Computed values

[LAK] In₄NiCa (Cmcm) (remark: not checked against measurements): spin-summed Fermi surface area = 18.7 Å⁻², average carrier speed at the Fermi level = 8.88 ×10⁵ m/s, N(E_F) = 0.314 states/(eV atom)